First-principles data

formula & symmetry & method & result \\
\hline
Ti3Rh2Zn & P-3m1 & r2SCAN meta-GGA & interband part of Im ε(ω) at a photon energy of 3 eV 16; interband part of Im ε(ω) at a photon energy of 5 eV 11 \\
ZnCuCa2 & P4/mmm & r2SCAN meta-GGA & ΔEf -0.10 eV atom⁻¹ \\
Pd2Cu9Au & P4/mmm & r2SCAN meta-GGA & avg. Bader charge (Pd) -0.40 e; avg. Bader charge (Cu) 0.15 e; avg. Bader charge (Au) -0.57 e \\
AlZr3 & Pm-3n & r2SCAN meta-GGA & Zr 4d projected DOS at the Fermi level (states/eV per Zr atom) 1.01; Al 3p projected DOS at the Fermi level (states/eV per Al atom) 0.28 \\